Calculated properties

When Ga₇As₂Sb₅ [R3m] is calculated with PET-OMAD-S+D3(BJ) (machine-learned potential), the formation energy is -0.1 eV per atom.

We ran SCAN on InB3N4 [P-43m] (+1% biaxial strain in the (111) plane) and found that its energy relative to the unstrained cell is 2.084 meV/atom and its mean in-plane stress, positive in tension is 4.756 GPa.